DFT results

With r²SCAN+U, we obtain for BaFe2(PO4)2 (space group P1) (at 300 K) a median free path (heat carriers) of 12 nm, a median speed (heat carriers) of 2.6 km/s and a median lifetime (heat carriers) of 4.9 ps. Calculations on Cd2Sn2Sb3As (space group No. 5) (at 300 K) with r²SCAN+rVV10 yield a median free path (heat carriers) of 160 nm, a median speed (heat carriers) of 1.9 km/s and a median lifetime (heat carriers) of 79 ps. With r²SCAN, we obtain for AgInSiS4 (space group No. 82) (at 300 K) a median free path (heat carriers) of 65 nm, a median speed (heat carriers) of 1.8 km/s and a median lifetime (heat carriers) of 26 ps. Calculations on SrCaFe2As2F2 (space group P4mm) (at 300 K) with r²SCAN yield a median free path (heat carriers) of 22 nm, a median speed (heat carriers) of 2.4 km/s and a median lifetime (heat carriers) of 9.2 ps.